{"compound": "amorphous Al2O3 film surface with an areal OH density of 7.2/nm²", "system": "reaction SiHCl3 → SiHCl2* + Cl* (with one of the surface's OH pulled off it and onto the Si, so that the unit has no bond to the surface), supercell area of 1.11 nm²", "method": "r2SCAN+rVV10", "remark": "a product has no bond to the surface, and might desorb; one patch of a glass that a learned potential made; other bonds change too; the slab has a lower form", "length of the Si-O bond created by the reaction, measured in the product [Å]": 1.59, "length of the Cl-Al bond created by the reaction, measured in the product [Å]": 2.67}